Crystal & System & Functional & Remark & ZPE correction to the forward barrier (H) [eV] & ΔZPE of the forward barrier for D [eV] & Zero-point energy correction to the reverse barrier for hydrogen [eV] & Zero-point energy correction to the reverse barrier for deuterium [eV] & ZPE(final state) − ZPE(initial state), H isotope [eV] & ZPE(final state) − ZPE(initial state), D isotope [eV] \\
\hline
near-interfacial V_O in model 2 of an amorphous SiO2/InGaZnO4 bilayer, both layers amorphous & 0.5 Å into the amorphous InGaZnO4 from interface 2, total charge +1, reaction: H in the O vacancy → the vacancy + H on a nearby anion & DFT-r2SCAN & one path at one site in one model; may include a change elsewhere in the stack; only H's modes are counted, with one too many at the saddle; not checked against measurements & -0.084 & -0.059 & -0.163 & -0.116 & 0.079 & 0.056 \\
regular network Zr-O bond near the interface of a-SiO2 with an a-ZrO2 overlayer & 2.1 Å into the amorphous ZrO2 from interface 1, total charge 0, reaction: Zr-O + H2 → Zr-H + H-O & DFT-r2SCAN & one path at one site in one model; only H's modes are counted; not checked against measurements & 0.092 & 0.065 & -0.114 & -0.081 & 0.206 & 0.146 \\
a Si dangling bond (backed by three Si) near the interface of HfO2/SiO2 on Si(001) & 0.6 Å into the Si from interface 4, the lower (001) face of Si against SiO2, total charge 0, reaction: Si-F + H2O → Si-OH + HF & DFT-r2SCAN & one path at one site in one model; only H's modes are counted, with one too many at the saddle; not checked against measurements & -0.050 & -0.036 & -0.024 & -0.017 & -0.026 & -0.018 \\
Ge dangling bond with mixed back-bonding (two Si, one Ge) near SiO2-covered relaxed Si0.5Ge0.5(001) & 0.9 Å into the Si0.5Ge0.5 from interface 1, total charge +1, reaction: Ge-H + H on an anion → bare Ge + H2 & DFT-r2SCAN & one path at one site in one model; the reactants have a lower arrangement; only H's modes are counted; the same calculation in HSE06 missed its lab check & -0.146 & -0.103 & 0.003 & 0.002 & -0.149 & -0.105 \\
regular Si-Si bond near the nitrogen-incorporated SiO2/Si(001) interface & 1.2 Å into the Si from interface 1, total charge 0, reaction: Si-Si + H2 → Si-H + H-Si & DFT-r2SCAN & one path at one site in one model; only H's modes are counted; not checked against measurements & -0.007 & -0.005 & -0.099 & -0.070 & 0.092 & 0.065 \\
an O vacancy near the interface of HfO2/SiO2 on Si0.75Ge0.25(001) strained to Si & 0.3 Å into the Si0.75Ge0.25 from interface 1, the upper (001) face of Si0.75Ge0.25 against SiO2, total charge 0, reaction: Si-Si + HF → Si-F + H-Si & DFT-r2SCAN & one path at one site in one model; only H's modes are counted; not checked against measurements & -0.154 & -0.109 & -0.072 & -0.051 & -0.081 & -0.057 \\
As DB (AsGaIn back-bonded) near Al2O3/In0.5Ga0.5As(001) with As termination & 1.4 Å into the In0.5Ga0.5As from interface 2, the lower As-terminated (001) face of In0.5Ga0.5As against Al2O3, total charge 0, reaction: among the atoms of As• + HCl, a step that breaks As-H and forms As-H & DFT-r2SCAN & one path at one site in one model; a more direct path may be much lower; only H's modes are counted; not checked against measurements & -0.029 & -0.020 & -0.019 & -0.013 & -0.010 & -0.007 \\
ordinary oxygen site in the vicinity of the interface of amorphous HfO2 on amorphous In2O3 & 6.5 Å into the amorphous In2O3 from interface 1, total charge +1, reaction: O-H → H on another O, sought towards the channel's middle & DFT-r2SCAN & one path at one site in one model; may include a change elsewhere in the stack; the reactants have a lower arrangement; the products have a lower arrangement; only H's modes are counted; not checked against measurements & -0.142 & -0.101 & -0.139 & -0.099 & -0.003 & -0.002 \\
a-HfO2/a-In3GaZn2O8 interface with a nearby oxygen vacancy & 2.8 Å into the amorphous In3GaZn2O8 from interface 2, total charge 0, reaction: the O vacancy + H2 → 2 H on its cations & DFT-r2SCAN & one path at one site in one model; only H's modes are counted; not checked against measurements & -0.126 & -0.089 & -0.054 & -0.038 & -0.071 & -0.051 \\
an N dangling bond (backed by two Si and one Ga) near the interface of Si3N4 on the polar faces of GaN & 1.5 Å into the amorphous Si3N4 from interface 1, the Ga face, (0001), of GaN against Si3N4, total charge 0, reaction: N-H → bare N + H on a nearby anion & DFT-r2SCAN & one path at one site in one model; only H's modes are counted; not checked against measurements & -0.145 & -0.103 & -0.136 & -0.096 & -0.009 & -0.006 \\
V_O near the interface of an amorphous Al2O3 layer on bixbyite In2O3(001) & 7.3 Å into the bixbyite In2O3 from interface 1, total charge +2, reaction: H in the O vacancy + H on a nearby anion → the vacancy + H2 & DFT-r2SCAN & one path at one site in one model; may include a change elsewhere in the stack; an end point may not be fully relaxed; only H's modes are counted; not checked against measurements & -0.098 & -0.069 & -0.062 & -0.044 & -0.035 & -0.025 \\
a-HfO2/a-SiO2 interface with a nearby oxygen vacancy & 0.3 Å into the amorphous HfO2 from interface 1, total charge 0, reaction: the O vacancy + H2 → 2 H on its cations & DFT-r2SCAN & one path at one site in one model; the H2 is bound to the site; the reactants have a lower arrangement; only H's modes are counted; not checked against measurements & -0.080 & -0.056 & -0.072 & -0.051 & -0.007 & -0.005 \\
O vacancy near the interface of amorphous HfO2 on monolayer WSe2 & 2.0 Å into the amorphous HfO2 from interface 1, total charge 0, reaction: the O vacancy + H2 → 2 H on its cations & r²SCAN+rVV10 & one path at one site in one model; the start was held apart, and is no minimum; the H2 is bound to the site; a doubtful saddle; no saddle lies above both ends; only H's modes are counted; not checked against measurements & 0.000 & 0.000 & 0.013 & 0.009 & -0.013 & -0.009 \\
a-Hf0.5Zr0.5O2/a-SiO2 interface with a nearby oxygen vacancy & 0.3 Å into the amorphous Hf0.5Zr0.5O2 from interface 1, total charge +1, reaction: H in the O vacancy → the vacancy + H on a nearby anion & DFT-r2SCAN & one path at one site in one model; the end is hardly a minimum; the products have a lower arrangement; only H's modes are counted, with one too many at the saddle; not checked against measurements & -0.055 & -0.039 & -0.088 & -0.062 & 0.032 & 0.023 \\
regular network Al-O bond near the interface of a-InGa3Zn2O8 with an a-Al2O3 overlayer & 0.1 Å into the amorphous InGa3Zn2O8 from interface 1, total charge 0, reaction: among the atoms of Al-O + H2, a step that breaks In-O and H-H and forms In-H, Zn-O and O-H & DFT-r2SCAN & one path at one site in one model; a more direct path may be much lower; only H's modes are counted; not checked against measurements & -0.101 & -0.071 & -0.093 & -0.066 & -0.008 & -0.006 \\
a Si dangling bond (backed by two O and one Si) near the interface of SiO2 on Si0.75Ge0.25(110) strained to Si & 1.4 Å into the amorphous SiO2 from interface 1, total charge 0, reaction: Si-H → bare Si + H in a nearby bond & DFT-r2SCAN & one path at one site in one model; the bonds that change differ from those named; a lower spin state wasn't relaxed; only H's modes are counted, with one too many at the saddle; the same calculation in HSE06 missed its lab check & -0.069 & -0.049 & -0.056 & -0.040 & -0.013 & -0.010 \\
regular network Ga-O bond near the interface of a-In3GaZn2O8 with an a-Al2O3 overlayer & 0.4 Å into the amorphous Al2O3 from interface 1, total charge 0, reaction: Ga-O + NH3 → Ga-NH2 + H-O & DFT-r2SCAN & one path at one site in one model; a doubtful saddle; no saddle lies above both ends; the products have a lower arrangement; only H's modes are counted; not checked against measurements & -0.035 & -0.024 & 0.000 & 0.000 & -0.035 & -0.024 \\
carbon dangling bond with three silicon back bonds near the interface between SiO2 and the polar surfaces of 4H-SiC & 0.8 Å into the 4H-SiC from interface 2, the C face, (000-1), of 4H-SiC against SiO2, total charge +1, reaction: C-H → bare C + H in a nearby bond & DFT-r2SCAN & one path at one site in one model; the bonds that change differ from those named; only H's modes are counted; the same calculation in HSE06 missed its lab check & -0.145 & -0.103 & -0.135 & -0.096 & -0.010 & -0.007 \\
near-interface N dangling bond back-bonded to two Si for Si2N2O on Si(001) & 0.9 Å into the amorphous Si2N2O from interface 1, total charge +1, reaction: among the atoms of N-H + H on an anion, a step that breaks Si-H, Si-Si, Si-H and N-H and forms Si-Si, Si-N and H-H & DFT-r2SCAN & one path at one site in one model; a more direct path may be much lower; an end point may not be fully relaxed; more than one step, with one saddle converged; the path dips below its start; only H's modes are counted; not checked against measurements & -0.146 & -0.103 & -0.068 & -0.048 & -0.078 & -0.055 \\
O vacancy defect near the interface of an amorphous Al2O3 film with a β-Ga2O3(-201) substrate & 1.1 Å into the β-Ga2O3 from interface 1, total charge +2, reaction: H in the O vacancy + H on a nearby anion → the vacancy + H2 & DFT-r2SCAN & one path at one site in one model; the reactants have a lower arrangement; only H's modes are counted, with one too many at the saddle; not checked against measurements & -0.116 & -0.082 & -0.026 & -0.019 & -0.089 & -0.063 \\
a-Al2O3/a-InGaZn4O7 interface with a nearby oxygen vacancy & 0.1 Å into the amorphous Al2O3 from interface 1, total charge +2, reaction: H in the O vacancy + H on a nearby anion → the vacancy + H2 & DFT-r2SCAN & one path at one site in one model; an end point may not be fully relaxed; more than one step, with one saddle converged; the path dips below its start; only H's modes are counted; not checked against measurements & -0.137 & -0.097 & -0.093 & -0.066 & -0.044 & -0.031 \\
a-HfO2/a-InGa3Zn2O8 interface with a nearby oxygen vacancy & 0.2 Å into the amorphous HfO2 from interface 1, total charge 0, reaction: the O vacancy + H2 → 2 H on its cations & DFT-r2SCAN & one path at one site in one model; the products have a lower arrangement; only H's modes are counted, with one too many at the saddle; not checked against measurements & -0.084 & -0.059 & -0.076 & -0.054 & -0.008 & -0.006 \\
ordinary oxygen site in the vicinity of the interface of amorphous HfO2 on amorphous InGaZnO4 & 5.7 Å into the amorphous HfO2 from interface 1, total charge +1, reaction: O-H → H on another O, sought towards the channel's middle & DFT-r2SCAN & one path at one site in one model; an end point may not be fully relaxed; only H's modes are counted; not checked against measurements & -0.147 & -0.104 & -0.137 & -0.097 & -0.010 & -0.007 \\
a-La2O3/a-HfO2 interface with a nearby oxygen vacancy & 0.5 Å into the amorphous La2O3 from interface 1, total charge +1, reaction: H in the O vacancy → the vacancy + H on a nearby anion & DFT-r2SCAN & one path at one site in one model; may include a change elsewhere in the stack; a lower spin state wasn't relaxed; only H's modes are counted, with one too many at the saddle; not checked against measurements & 0.007 & 0.005 & -0.124 & -0.087 & 0.131 & 0.093 \\